Calculated properties

wurtzite GaN (P63mc), vacancy of Ga, charge 0, spin 3/2, about C3v symmetry, nucleus: Ga with 4 N at 1.91 to 1.97 Å, 1.91 Å from the atom with the most spin, mean of 3 alike by HSE => ⁶⁹Ga quadrupolar coupling constant CQ 10.2 MHz, asymmetry parameter η 0.56, spin density integrated over the atom's Voronoi cell -0.005 electrons, local s-channel spin population (PAW-sphere projection) -0.005 electrons, p-orbital spin population in the atom's PAW sphere -0.008 electrons, Nd↑ − Nd↓ in the atom's PAW sphere 0.007 electrons